DFT results

Crystal & Case & Method & Remark & Initial-state part of the Si 2p3/2 shift (relative to Si bonded to N and 3 C in gaseous SiMe3(NHSiMe3), after adding the adsorbate-free surface's work function) [eV] \\
\hline
clean TiN(100) & Si atom (in C3H9Si; bonded to 3 C, and to N of the surface) of the adsorbed product of the step SiMe3(NHSiMe3) → SiMe3* + NHSiMe3*, at a coverage of 0.86/nm² & r2SCAN ΔSCF on r2SCAN+rVV10 geometries & not checked against measurements; the program warned about the relaxation's electronic state; the product may have lower forms & 0.61 \\